Calculated properties

thermal ALD of Cu on Cu(111) from Cu(hfac)2, then H2, doses: 10 Pa for 2 s then 100 Pa for 10 s, with 5 s purges, hfac: hexafluoroacetylacetonate
functional: a mean-field microkinetic model on RPBE//rev-vdW-DF2 (worse than guessing on published processes)
remark: this model missed its lab check; the precursor already loosens a ligand as it lands; the model has no sink for the precursor's carbon, so any that stays limits growth; no growth of Cu; that may be false, as this functional puts deposition too far uphill
net growth per cycle (GPC) of Cu at 100 °C: 0.00 atoms/nm²
net growth per cycle (GPC) of Cu at 200 °C: 0.00 atoms/nm²
net growth per cycle (GPC) of Cu at 300 °C: 0.00 atoms/nm²
net growth per cycle (GPC) of Cu at 400 °C: 0.00 atoms/nm²